formula & space group & case & method & remark & result \\
\hline
HfO2 & Pca2_1 & N-for-O substitution, charge +1, at a 3-fold site of O, C1 symmetry, atom: the defect's N, with 1 O and 4 Hf as neighbours & r2SCAN & - & highest local vibrational mode (LVM) frequency with only this atom allowed to move 686 cm^-1; ν̃_E (intermediate-stiffness axis, all other atoms fixed) 549 cm^-1; ν̃_E (softest axis, all other atoms fixed) 433 cm^-1 \\
a shorted capacitor of wurtzite Al0.75Y0.25N (0001) between Zr-ended ZrB2(0001) electrodes & - & 8 cation planes thick, ordered alloy with zigzag chains of the rarer cation, AlB2-type ZrB2 strained to fit the film, abrupt single-domain model & HSE06 band edges on the r2SCAN+rVV10 line-up & this method missed its lab check; the electrode is strained by up to 5.6%; carriers spilled into the film in r2SCAN+rVV10, so barriers and fields reflect a pinned band edge, not the interface & Φ_n (P pointing away from the interface) -0.64 eV; n-type Schottky barrier with polarisation pointing towards the interface 1.63 eV; hole Schottky barrier height with polarization pointing away from the interface 4.66 eV; hole Schottky barrier height with polarization pointing toward the interface 2.39 eV \\
HCOO adsorbed on (10-15)-oriented ruthenium after prior adsorption of 1.8 C₅H₅ groups per nm² & - & in-plane cell area 1.69 nm² & RPBE//rev-vdW-DF2 & the same calculation in rev-vdW-DF2 missed its lab check on clean surfaces; the clean surface's cell may differ in width & adsorption energy penalty vs. the clean surface (positive = weaker binding) -0.02 eV \\
cubic Y2O3 & Ia-3 & O–Hf defect pair (O_i–Hf_Y), net charge -1, at the Y lattice position having 6 O atoms 2.25 to 2.33 Å away & r2SCAN & such values missed their lab check & initial-state O 1s core-level binding energy shift relative to the pristine crystal for an atom 3.4 Å from the defect center -0.38 eV; oxygen 1s initial-state core-level shift (CLS) in binding energy with respect to the pristine crystal, for the one atom with the lower value among 2 inequivalent types 3.5 Å from the center of the defect -0.55 eV; initial-state O 1s core-level shift (CLS, binding-energy scale) from pristine bulk for one atom in the shell 3.5 Å from the defect center, higher in value of the shell's 2 site classes -0.45 eV; initial-state O 1s core-level binding energy shift relative to the pristine crystal for an atom 5.0 Å from the defect center -0.40 eV; initial-state O 1s core-level binding energy shift relative to the pristine crystal for an atom 5.3 Å from the defect center -0.41 eV \\
normal near-interfacial Ge-Ge bond in a nitrided-GeO2-on-Ge structure ((001) orientation) & - & 1.1 Å into the Ge from interface 2, total charge 0, reaction: among the atoms of Ge-Ge + NH3, a step that breaks Ge-N, Ge-Ge and N-H and forms Ge-H, Ge-H, Ge-O and Ge-N & RPBE & one path at one site in one model; an end point may not be fully relaxed; the path dips below its start; not checked against measurements & energy of the initial state with respect to the neutral site plus free NH3 1.37 eV \\
ordered Ga0.5Al0.5Sb & P-4m2 & interstitial Pd atom, ordered phase of the alloy & r2SCAN+rVV10 with HSE06 band edges & a lower state may be missing; a further charge may be stable & sole stable charge state 0.00 e \\
amorphous In-Ga-Zn oxide (In:Ga:Zn = 3:2:1) & - & O atom (bonded to 2 In and 1 Ga; 3.66 Å from the defect) at an O vacancy (charge +2; the missing O was bonded to 2 In, 1 Ga and 1 Zn; nearest metals Ga at 2.0 Å, In at 2.1 Å, Zn at 2.2 Å, In at 2.2 Å and In at 3.4 Å) & LAK on r2SCAN geometries & such values missed their lab check; a learned potential made the glass & ¹⁷O C_Q 4.86 MHz \\
Ni(CO) adsorbate on delta-Ni2Si(100) indexed with b < a < c, Ni termination, precovered with CO at 5.7 nm⁻² & - & in-plane cell area 1.05 nm² & r2SCAN+rVV10//rev-vdW-DF2 & the same calculation in rev-vdW-DF2 missed its lab check on clean surfaces & formation energy relative to Ni(s), CH4(g), H2O(g) and H2(g) 1.26 eV; adsorption energy penalty vs. the clean surface (positive = weaker binding) 0.06 eV \\
V_O near the orthorhombic HfO2(100)/amorphous SiO2 interface & - & 0.7 Å deep in the o-phase HfO2, relative to interface 1 & TASK & one site in one model; shallow levels aren't counted; the defect moves or rebonds away from this site & lowest-energy charge state with the Fermi level at the valence-band maximum of orthorhombic HfO2 2 e; stable charge state with the Fermi level at the CBM of orthorhombic HfO2 -2 e \\
diamond cubic Si & Fd-3m & Se on Si's site next to Te on Si's site, net spin 1 μB at charge +1 and 0 μB at charge 0 & HISS & depends on the cell's size; from an extrapolated curve; such barriers missed their lab check, and real ones can be far lower & classical electron capture barrier at charge +1 from the configuration coordinate diagram 0.18 eV \\
gaseous MoH(NHSi(NH2)3)(CO)5 & - & - & ωB97X-D3(BJ) & - & net dipole moment 1.09 D \\
Ag diffusion along the coincidence interface of Cu(111) with Ti(0001) & - & coincidence lattice with 4:3 surface cells, θ = 30°, ε(Ti) = -0.6%, -0.6% & PBEsol & the same calculation in r2SCAN missed its lab check; an idealized interface; may depend on the cell's width & activation energy difference relative to bulk diffusion, along the easiest direction -0.46 eV; activation energy in the easiest direction minus the bulk value, plus the segregation energy -0.58 eV \\
DMAS on bare Ni(100) & - & coverage 1.04 per nm², reacted: split into SiC2H6N (on Ni) and 3 × H (on Ni), 3 Si-H bonds opened & rev-vdW-DF2 & the same calculation in r2SCAN+rVV10 missed its lab check & reactive adsorption energy from the gas (negative if exothermic) -3.91 eV \\
c-BN & - & Au_i diffusion, path: the lowest for long-range travel, charge +1 & PBEsol & not checked against measurements & lowest principal value of the elastic dipole difference, saddle point minus orientation-averaged ground state (positive = expansive) -21.4 eV; second-largest eigenvalue of the migration dipole tensor P_sad − ⟨P_gs⟩, ground state averaged over its orientations, positive sign for dilation 7.1 eV; highest principal value of the activation elastic dipole tensor (saddle point minus orientation-averaged ground state, positive for expansion) 32.9 eV \\
amorphous In-Ga-Zn oxide (In:Ga:Zn = 1:2:1) & - & O atom (of a hydroxyl; neighbours Ga at 1.89 Å (which has 5 O), Ga at 2.05 Å (5 O); H at 1.001 Å; 1.0 Å from the defect) at interstitial H (charge +1; as a hydroxyl; nearest metals Ga at 2.4 Å, Ga at 2.4 Å, Zn at 2.6 Å, Zn at 2.7 Å and In at 2.8 Å) & HSE06 on r2SCAN geometries & such values missed their lab check; a learned potential made the glass & ¹⁷O C_Q 5.06 MHz; EFG asymmetry parameter η 0.75 \\
clean TiN(100) surface & - & Co atom (in C11H10Co2O5; bonded to 5 C and Co) of the adsorbed product of the step CCTBA → CO* + C11H10Co2O5* (CCTBA dissociates at its Co-C bond), surface coverage 0.86 nm⁻² & RPBE ΔSCF on r2SCAN+rVV10 geometries & its lab check passed, but had no case like this; its calibration, in a metal, may not carry over; the product may have lower forms; a charge-transfer final state, so the main line may lie higher; less sure for a transition metal in a compound & BE(Co 2p3/2) relative to the Fermi edge with single-line experimental calibration 780.15 eV \\
reaction Ir(C2H4)2(acac)(g) + 14 HCOOH(g) → Ir(s) + 23 CO(g) + 29/2 H2(g) + 7 H2O(g) & - & acac: acetylacetonate & ωB97M(2) with measured sublimation enthalpies & the same calculation in ωB97M-V missed its lab check & reaction enthalpy at 298 K 14.57 eV \\
GaP & - & Zn_i diffusion, path: the lowest for long-range travel, charge 0 & PBEsol & a rival form or path lies close; not checked against measurements & lowest principal value of the elastic dipole difference, saddle point minus orientation-averaged ground state (positive = expansive) -3.5 eV; second-largest eigenvalue of the migration dipole tensor P_sad − ⟨P_gs⟩, ground state averaged over its orientations, positive sign for dilation -0.8 eV; highest principal value of the activation elastic dipole tensor (saddle point minus orientation-averaged ground state, positive for expansion) 2.6 eV \\
4H-SiC & P63mc & Cl on C's site next to a vacancy of C, 4H polytype, charge +3, on the C site with 4 Si at 1.89 Å and the C site with 4 Si at 1.88 to 1.90 Å, atom: Cl with 4 Si at 2.24 to 2.61 Å, part of the defect & HSE06 ΔSCF on r2SCAN geometries & such values missed their lab check, which had only other elements & Cl 2p core-level shift with respect to Cl_C in the +3 charge state -0.37 eV \\
first transition state in the aqueous cleavage of the Ge-O bond of Ge(OH)3-OSiH3 (a cluster model of SiGe's oxide) by water & - & 4 further explicit waters, in pure water, associative path; at this point: Ge-O forms & ωB97M-V/SMD//B3LYP-D4 & - & Wiberg bond order between the central Ge and the leaving O 0.71; net atomic charge of the germanium centre from intrinsic atomic orbitals 1.76 e; IAO partial charge of the leaving oxygen atom -0.99 e; WBI of the forming Ge–O bond 0.11 \\
T-phase (P4mm) PbTiO3 (001) layer between two grounded Cu (001) contacts & - & ferroelectric thickness 16 cation layers, lower face TiO2, upper face PbO, fcc copper contacts strained to match it, ideally abrupt interfaces, one domain, P toward the top contact after switching on its own from the opposite direction & HSE06 band edges on the r2SCAN+rVV10 line-up & this method missed its lab check; the electrode is strained by up to 8.7%; a band edge is near the Fermi level in r2SCAN+rVV10, so carriers may spill into the film & Φ_n (P pointing away from the interface) 1.39 eV; n-type Schottky barrier with polarisation pointing towards the interface 0.70 eV; hole Schottky barrier height with polarization pointing away from the interface 1.51 eV; hole Schottky barrier height with polarization pointing toward the interface 2.20 eV \\
(0001)-oriented beta-Si3N4 with surface concentrations of 6.0 NH2/nm2 and 6.0 NH/nm2 & - & reaction N-GaMe2* + N2H4 → N-GaMe(NHNH2)* + CH4 (co-reactant's ligand exchange; following N-H* + GaMe3 → N-GaMe2* + CH4; the grafted Ga is bonded to one N and one NH2 of the surface), in-plane supercell area of 1.50 nm² & HSE06-D3(BJ)//r2SCAN+rVV10 with a ωB97M-V cluster correction & not checked against measurements & pre-reaction adsorption energy (negative = energetically favorable) -0.53 eV; E_rxn (non-interacting reactants to non-interacting products) -0.62 eV; E(adsorbed products before desorption) − E(separated reactants) -0.80 eV; E_des of the gas-phase product 0.18 eV \\
V_Ga near the interface of an Al2O3 layer on the As-terminated In0.5Ga0.5As(001) surface & - & at a depth of 5.4 Å in In0.5Ga0.5As, measured from interface 1 between its upper As-terminated (001) face and Al2O3 & TASK & one site in one model; a metastable level in HSE06; the same calculation in HSE06 missed its lab check & (-1/-2) charge transition level above the VBM of In0.5Ga0.5As 0.28 eV; (-2/-3) charge transition level above the VBM of In0.5Ga0.5As 0.45 eV \\
Si–N bond cleavage by aqueous HF2⁻ in the silicon nitride cluster model Si(NH2)2(OH)-NHSiH3 & - & associative attack at 1 molar etchant, with 4 more water molecules included explicitly & LC-ωPBE-D3(BJ)/SMD//B3LYP-D4 & this method missed its lab check; probably overstates the barrier, as another protonated group would leave first; ωB97M-V's Si-N barriers are far below those from measured etch rates & activation free energy at 25 °C (largest rise from the reactants or any earlier minimum) 66.2 kJ/mol; log₁₀(k_TST/s⁻¹) per bond (25 °C, [etchant] = 1 M) 1.2 \\